the gas-phase dissociative electron attachment e⁻ + InCl2(NMe3) → InCl2⁻ + NMe3 was studied in PBE0-D3(BJ)//ωB97X-D3(BJ) (remark: not checked against measurements), where its reaction threshold energy from thermochemistry at 0 K equals -2.11 eV. The Sb_Al defect in alpha-Al2O3 (space group R-3c) (charge +1, spin 1/2, about C3 symmetry, nucleus: Sb with 6 O at 2.03 to 2.11 Å, part of the defect and with the most spin) was studied in PBEsol on HSE06 geometries (remark: this charge is never the stable one), where its e²qQ/h for ¹²¹Sb equals -14.0 MHz and its spin density integrated over the atom's Voronoi cell equals 0.312 electrons. An O atom (bonded to 2 In and 1 Zn; 3.76 Å from the defect) at interstitial H (charge -1; as a hydroxyl; nearest metals Ga at 2.3 Å, Ga at 2.6 Å, In at 2.9 Å, Ga at 2.9 Å and Zn at 3.0 Å) in non-crystalline InGaZnO4 formed by cooling at 270 kelvin per picosecond was studied in LAK on r²SCAN geometries (remark: such values missed their lab check; a learned potential made the glass; metals trap two of the electrons, and in HSE06 such forms are almost never as stable as charge +1; includes a lasting rearrangement of the glass), where its C_Q(¹⁷O) equals 5.15 MHz. Within r²SCAN+rVV10, anatase TiO2 with 1 Mg for Ti and 1 O vacancy in 16 formula units (lowest arrangement found, stress-free, space group Pm) (remark: not checked against measurements) is found to have a length of the shortest cell axis of 3.765 Å, a second-longest lattice constant of 3.794 Å, a max(a, b, c) of 9.660 Å, a unit-cell volume per formula unit (V/Z) of 34.50 Å^3 and a maximum atomic offset with respect to the ideal structure of 0.64 Å. Within transition-state theory on rev-vdW-DF2//r²SCAN+rVV10 (no better than guessing on published processes), the initial uptake of bis(ethylcyclopentadienyl)ruthenium with no inhibitor on amorphous MoO3 with 4.1 OH per nm² (a model of molybdenum's native oxide) versus methylated amorphous SiO2 (a model of SiOCH), with 2.8 Si-CH3 and 1.4 OH per nm² (at 10 Pa precursor) (remark: this method missed its lab check on sticking probabilities; first steps on ideal surfaces, not a film's selectivity; one patch of a glass that a learned potential made; the slab may have a lower form; this approach missed its lab check on selectivity; uptake on SiOCH may be too high) is found to have a decimal log of the ratio of uptake rates on oxidized Mo and on SiOCH at 250 °C of 11.4 and a decimal log of the ratio of uptake rates on oxidized Mo and on SiOCH at 350 °C of 8.9. the reaction Mo(OH)F4* → MoF4* + OH* on Mo(110) was studied in optB88-vdW//rev-vdW-DF2 (remark: this method puts whole depositions too far uphill), where its reaction energy for separately adsorbed reactants and products equals -0.52 eV. A Cl atom (bonded to Si, and to Ru of the surface; one of 3 alike) of intact adsorbed SiHCl3 on bare Ru(0001) (coverage 0.99 per nm²) was studied in r²SCAN on r²SCAN+rVV10 geometries (remark: at best metastable, as a reacted form is lower), where its Q_Bader of Cl (ground state) equals -0.74 e, its Q_Bader of Cl (final state, incl. core-hole charge) equals -0.15 e and its gain in QTAIM electron population of the adsorbate due to the core hole (exaggerates the charge transfer) equals 0.54. gaseous TiCl2(OH)⁺ (singlet, cation of: dichloro(hydroxo)titanium) was studied in ωB97X-D3(BJ), where its Hirshfeld charge q(Ti) equals 0.91 e, its partial charge per Cl atom (Hirshfeld) equals 0.03 e and its Hirshfeld charge on the hydroxyl group equals 0.03 e. A Zn atom (with a share of the trapped electrons; neighbours O at 2.01, 2.14 and 2.16 Å; nearest metal In at 2.66 Å; 2.72 Å from the defect) at interstitial H (charge -1; as a hydroxyl; nearest metals Zn at 2.5 Å, In at 2.6 Å, Ga at 2.6 Å, Zn at 2.6 Å and Zn at 2.7 Å) in amorphous In-Ga-Zn oxide (In:Ga:Zn = 2:1:2) was studied in LAK ΔSCF on r²SCAN geometries (remark: not checked against measurements; a learned potential made the glass; it may ionize in a larger cell; metals trap two of the electrons, and in HSE06 such forms are almost never as stable as charge +1; without the cell's charged background, about 0.2 eV higher per unit of positive charge), where its Zn 2p core-level shift (CLS) from the mean Zn binding energy in the pristine film equals 0.18 eV. The C_Si–B_Si pair in β-N4Si3 (charge 0, spin 1/2, about C1 symmetry, nucleus: N with 3 Si at 1.73 Å, 2.8 Å from the atom with the most spin) was studied in hybrid DFT (HSE06), where its isotropic ¹⁴N hfcc equals 1.32 MHz, its dipolar hyperfine coupling T of ¹⁴N (A∥ = A_iso + 2T) equals 1.11 MHz, its C_Q(¹⁴N) equals -2.33 MHz, its quadrupole asymmetry parameter equals 0.08, its spin density integrated over the atom's Voronoi cell equals 0.015 electrons and its s-orbital spin population in the atom's PAW sphere equals 0.001 electrons. Within r²SCAN ΔSCF on r²SCAN+rVV10 geometries, an In atom (bonded to 3 C, and to O of the surface) of intact adsorbed InMe3 on hydroxylated (-111) face of monoclinic-phase HfO2 bearing 2.3 terminal and 2.3 bridging OH groups per square nanometer (adsorbed at an areal density of 0.76/nm²) (remark: not checked against measurements) is found to have a XPS chemical shift of In 3d5/2 referenced to In bound to 3 C in gaseous In(CH3)3 of -1.06 eV, an initial-state part of the In 3d5/2 shift (relative to In bonded to 3 C in gaseous InMe3) of 0.21 eV and a final-state (screening) part of the In 3d5/2 shift (relative to In bonded to 3 C in gaseous InMe3) of -1.27 eV. Within r²SCAN-D4//ωB97X-D3(BJ), the polar dissociation of an isolated Fe(PF3)2 molecule to Fe(PF3)⁺ and PF3⁻ by electron impact (remark: not checked against measurements) is found to have a reaction threshold energy from thermochemistry at 0 K of 8.50 eV. Within HSE06-D3//r²SCAN+rVV10, Sn(NMe2)4 adsorbed on bare Si0.5Ge0.5(100), with buckled dimers (p(2×2)) (coverage 0.82 per nm², reacted: split into SnC6H18N3 (on Ge and Si) and C2H6N (on Si), 1 Sn-N bond opened) (remark: the same calculation in r2SCAN+rVV10 missed its lab check; one random arrangement of the alloy; other products may be lower) is found to have a reactive adsorption energy from the gas (negative if exothermic) of -5.34 eV. Within B3LYP-D4/C-PCM, the second transition state in the aqueous cleavage of the Si-N bond of Si(NH2)3-N(SiH3)2 (a cluster model of silicon nitride) by OH⁻ (3 further explicit waters, etchant at 1 mol/L, associative path; at this point: Si-N breaks) is found to have a r(Si–N_leaving) of 2.456 Å and an imaginary frequency magnitude of 160 cm⁻¹. Within ωB97M-V with measured sublimation enthalpies and rev-vdW-DF2's formation energy of the solid, the reaction Ta((CH3)3CN)(N(CH3)2)3(g) + 2 SiH3N(CH3)2(g) → TaSi2(s) + CH3C(CH2)CH3(g) + 4 CH3NCH2(g) + 2 HCN(g) + 15/2 H2(g) (remark: this method missed its lab check) is found to have a 298 K reaction enthalpy of 7.92 eV. Within PBE0-D3(BJ)/SMD//B3LYP-D4 with no outer waters and a literature proton hydration energy, the aqueous half-reaction [MnF3(H2O)3] + e⁻ ⇌ [MnF3(H2O)3]⁻ (remark: the same calculation in ωB97M-V/SMD missed its lab check; the method's mean absolute error on like measurements is 0.38 V) is found to have an E°_red (vs. SHE) of 0.08 V. Within r²SCAN on HSE06 geometries, the V_P–V_Ga pair in cubic GaP (charge +2, spin 1, about Cs symmetry, nucleus: P with 4 Ga at 2.36 to 2.37 Å, 7.63 Å from the atom with the most spin, mean of 2 alike) (remark: the isotropic part lacks core polarization) is found to have an A_iso(³¹P) of 17.5 MHz and a ³¹P anisotropic hyperfine coupling constant b (A∥ = a + 2b) of 6.85 MHz. Within RPBE on r²SCAN geometries, one impact of a neutral 15 eV He atom on bare W(100) slab (incident along the normal, on a line that passes 1.45 Å from W at the top and 1.35 Å from W 1.5 Å below the top, slab at 0 K) (remark: not checked against measurements; one trajectory, not a mean) is found to have a lasting energy change (of the relaxed slab holding the He and whatever left it, at rest, over the untouched slab and the free projectile) of 6.45 eV. the overall reaction IrH(CO)4(g) + (9/2)O3(g) → Ir(s) + 4CO2(g) + (9/2)O2(g) + (1/2)H2O(g) was studied in ωB97M-V with measured sublimation enthalpies (remark: this method missed its lab check), where its 298 K reaction enthalpy equals -19.81 eV. Within optB88-vdW//r²SCAN+rVV10, the reaction BuCHCH2 → C6H11* + H* (by C-H scission; BuCHCH2 = 1-hexene) on bare copper(111) (A = 0.88 nm² per cell) (remark: r2SCAN+rVV10 missed its lab check on barriers) is found to have an activation energy E_a referenced to the adsorbed state of 1.08 eV and a transition-state energy relative to the separated reactants of 0.33 eV. gaseous CH2NHMe (name: methylaminomethyl radical) was studied in PBE0-D3(BJ)//ωB97X-D3(BJ) (remark: not checked against measurements), where its vertical ionization potential equals 6.71 eV. Within rev-vdW-DF2, Rh(PF3) adsorbed at the Si-terminated (011) face of MnP-structured RhSi, with axes b < a < c is found to have a nearest surface Si distance from adsorbate Rh of 2.27 Å, a minimum Rh(ads)-Rh(surf) bond distance of 2.70 Å, a d(Rh–P) in the adsorbate of 2.17 Å and a longest fluorine-phosphorus bond length in the adsorbate of 1.59 Å. Within rev-vdW-DF2, As substituting for Si at the coincidence interface of C54 TiSi2(001) with two sheets of graphene (one solute atom per 0.59 nm², matched at 1:4 surface cells, rotated by 0.1°, graphene strained by -2.8% and -3.4%, with a the shortest axis and c the longest) (remark: the same calculation in r2SCAN missed its lab check; an idealized interface, with no sites tried inside the graphene) is found to have a Rice-Wang strengthening energy per solute atom (positive = strengthening, negative = embrittling), solute remaining on the TiSi2 surface of 0.07 eV. Within PBE0-D3(BJ), gaseous TiI3 is found to have a molecular dipole of 0.01 D, a HOMO energy level of -7.61 eV, a calculated ΔE_HOMO-LUMO of 4.33 eV, a zero-point vibrational correction of 5.9 kJ mol⁻¹, a standard-state entropy at 298 K of 382 J/(mol K) and a wavenumber of the strongest IR-active mode in the harmonic approximation of 340 cm⁻¹. Rh(111) with one Rh atom 2.2 Å below the surface replaced by As was studied in BEEF-vdW on rescaled rev-vdW-DF2 geometries (remark: the same calculation in rev-vdW-DF2 missed its lab check on pure metals), where its substitution energy E_sub with AsH3 gas minus 3/2 H2 as the As reservoir and solid Rh as the Rh reservoir equals -0.95 eV and its segregation energy ΔE_seg referenced to a like site 4.3 Å beneath the surface (negative values favour this site) equals -0.19 eV. the gas-phase ion-pair formation e⁻ + CHCl=CHCl → CHClCH⁺ (rearranged) + Cl⁻ + e⁻ (parent molecule: (Z)-1,2-dichloroethylene) was studied in B2GP-PLYP-D3(BJ)//ωB97X-D3(BJ) (remark: not checked against measurements), where its reaction threshold energy from thermochemistry at 0 K equals 8.40 eV. The Ni_Al defect in tetragonal Al3Zr (space group I4/mmm) (Al 4c site, D0_23 structure) was studied in LAK + defect scattering theory (remark: not checked against measurements; may not be converged with the cell's size), where its average residual resistivity per at.% over crystal directions, dilute limit equals 13.9 μΩ cm per at.%. Within r²SCAN+rVV10 with PBEsol's Born charges and ε∞, Ruddlesden-Popper Sr5Ti4O13 ((001) film clamped to the lattice of SrRuO3, space group Ccc2, the ideal Ruddlesden-Popper cell's axes a ≤ b, single domain at 0 K and fixed strain) (remark: this method missed its lab check; functionals disagree on whether it's polar; the cell is polar, so this may be a frozen ferroelectric's response; its symmetry isn't settled) is found to have a Tr(ε_static)/3 of 710, a static ε_r perpendicular to the film surface of 45.6, a static dielectric constant along a of 1040, a total (electronic + ionic) dielectric constant along b of 1040 and a static dielectric constant along c of 45.6. the gas-phase reaction Sn(nPr)Cl3 → SnHCl3 + propene was studied in CCSD(T)//PBE0-D3(BJ) (remark: not checked against measurements), where its ΔH(298 K) of reaction equals 125.9 kJ mol⁻¹. Within rev-vdW-DF2 on r²SCAN+rVV10 geometries, a single O atom interacting with a free-standing graphene sheet with one C vacancy (remark: r2SCAN+rVV10 missed the one such barrier measured; the top is no saddle, but the path's highest minimum; partly strain, at r2SCAN+rVV10's lattice constant) is found to have an energy at the translocation transition state referenced to the gas-phase atom of -7.89 eV, an energy relative to ½ O2 (at the transition state for passing through) of -4.83 eV and an energy relative to an adatom on the pristine sheet (at the transition state for passing through) of -5.71 eV. the acid dissociation [CrO2(OH)2] ⇌ [CrO3(OH)]⁻ + H⁺ in water was studied in ωB97M-V/SMD//B3LYP-D4 with 12 explicit outer waters plus a DLPNO-CCSD(T) correction found without them (remark: the same calculation in ωB97M-V/SMD missed its lab check; the method's mean absolute error on like measurements is 1.9 log units; a large T1 diagnostic; a species often fell apart among outer waters), where its pKa (25 °C) equals -3.1. a Pbcn ZrO2 (011) slab in vacuum (8 cation layers) (Miller indices referred to a 5.0 × 5.6 × 5.2 Å cell, 2 H2O adsorbed per 38 Å² surface cell on each side) was studied in one-shot HSE06 on r²SCAN+rVV10 orbitals and geometries (remark: the same calculation in r2SCAN+rVV10 missed its lab check; the Pbcn crystal isn't quite a minimum; it may have no barrier to the lower form; rough, as the bare film leaves this phase; only metastable), where its average adsorption energy E_ads per H2O molecule, referenced to the clean slab (negative if favourable) equals -1.396 eV.